First-principles data

Q: What does r²SCAN-D4/SMD//B3LYP-D4 give for the aqueous cleavage of the Si-Si bond of SiH2(NH2)-SiH3 (a cluster model of silicon-rich nitride) by HF (3 further explicit waters, etchant at 1 mol/L, associative path) (remark: this method missed its lab check; in ωB97M-V/SMD it lies below a neighboring minimum, so is no barrier from that side)?
A: The Gibbs free energy change at 25 °C from the separated reactants to transition state 4 (in which 2 H transfers occur) is 13.3 kJ/mol.

Q: What does ωB97M-V/C-PCM//B3LYP-D4 give for the Si–H bond of the cluster SiH(NH₂)₂–H (hydrogen-rich nitride/polysilazane model) oxidized by aqueous H₂O₂ (3 additional explicit water molecules, 1 M etchant, stepwise oxidation) (remark: this method missed its lab check)?
A: The Gibbs free energy change at 25 °C from the separated reactants to transition state 4 (in which 3 H transfers occur) is 38.9 kJ/mol, the Gibbs free energy of the fourth intermediate (adduct) relative to the separated reactants at 25 °C is -34.0 kJ/mol and the ΔG_PC relative to isolated reactants (T = 25 °C) is -457.7 kJ/mol.

Task: estimate the DLPNO-CCSD(T)/CBS//B3LYP-D4 plus ωB97M-V/SMD solvation result for the aqueous cleavage of the Si-P bond of SiH2(OH)-PH2 (a cluster model of phosphorus-doped silicon) by HF with H3O⁺ (3 further explicit waters, etchant at 1 mol/L, its parts already together, associative path) (remark: this method missed its lab check).
Answer: Gibbs energy of the fourth transition state relative to the separated reactants (Si-P breaks, Si-O breaks and H transfer, 25 °C) -10.3 kJ/mol and ΔG_PC relative to isolated reactants (T = 25 °C) -76.8 kJ/mol

Task: estimate the DLPNO-CCSD(T)/CBS//B3LYP-D4 plus ωB97M-V/SMD solvation result for the aqueous cleavage of the Si-N bond of SiF3-N(SiH3)2 (a cluster model of silicon nitride) by HF (1 further explicit water, etchant at 1 mol/L, associative path) (remark: this method missed its lab check; no saddle was found, so a constrained structure stands in for it).
Answer: G_rel of the 4th TS (Si–N bond-breaking step, 25 °C, separated reactants as reference) 5.0 kJ/mol